Simulation summary

We ran HSE06 hybrid DFT on LaNiO3 (R-3c) and found that its spin polarization ratio near the Fermi energy is 100 % and its largest atomic spin magnetic moment is 1.212 Bohr magnetons.
When Hg3 S2 Se2 Te2 Zn3 (Cm) is calculated with r2SCAN meta-GGA, the formation energy per atom is -0.45 eV/atom.